orthorhombic Li4ZnWN4 in Pmmn, No. 59 | HSE | computed band gap 4.2 eV
PTeI in P3m1 | HSE | computed band gap 1.2 eV
tetragonal TlAg2AlTe4 in I-4, No. 82 | HSE | computed band gap 0.9 eV
ScPtP in Pnma | r2SCAN+rVV10 | computed band gap 0.0 eV
orthorhombic AgI in Cmcm, No. 63 | HSE | computed band gap 2.0 eV [measured: AgI (wurtzite, P63mc): band gap = 2.8 eV (300 K)]
tetragonal Lu2O2Te in I4/mmm, No. 139 | HSE | computed band gap 1.2 eV
Si4CH3Cl in P3 | HSE06+D3 | computed band gap 1.8 eV
orthorhombic K3PdAs in Cmcm, No. 63 | HSE | computed band gap 0.0 eV